Crystal & Space group & Case & Functional & Remark & Result \\
\hline
wurtzite GaN & - & interstitial F paired with Ga-site Mn, charge +2, spin 1/2, about Cs symmetry, nucleus: Ga with 4 N at 1.90 to 2.03 Å, 3.51 Å from the atom with the most spin & HSE06 hybrid DFT & may be spin-contaminated & quadrupole coupling eQVzz/h of ⁶⁹Ga 61.0 MHz; field-gradient asymmetry η 0.08; net spin on the atom (in its Voronoi cell) 0.000 electrons; net s spin on the atom (in its PAW sphere) 0.002 electrons; net p spin on the atom (in its PAW sphere) 0.001 electrons; net d spin on the atom (in its PAW sphere) -0.004 electrons \\
beta-Ga2O3 & C2/m & Al on Ga's site next to Zn on Ga's site, charge +1, spin 1, on the Ga site with 4 O at a mean 1.84 Å and the Ga site with 6 O at a mean 2.00 Å, about C1 symmetry, nucleus: Ga with 4 O at 1.81 to 1.91 Å, 4.82 Å from the atom with the most spin & r2SCAN on HSE06 geometries & - & quadrupole coupling eQVzz/h of ⁶⁹Ga 27.4 MHz; net spin on the atom (in its Voronoi cell) -0.006 electrons \\